Task: estimate the r2SCAN meta-GGA result for Na3Ce2MnS6 (space group C2/m).
Answer: band centre from the Fermi level (filled shells, S 3p) -2.58 eV

Q: What does r2SCAN meta-GGA give for CaCeH5 (space group I41md)?
A: The band centre from the Fermi level (filled shells, Ce 4f) is -0.37 eV.

Q: What does r2SCAN meta-GGA give for CuCr4RhSe8 (space group F-43m)?
A: The band centre from the Fermi level (filled shells, Cu 3d) is -2.05 eV.

Q: What does r²SCAN+rVV10 give for Ni2FeSe6 (space group C2/m)?
A: The band centre from the Fermi level (filled shells, Fe 3d) is -2.38 eV.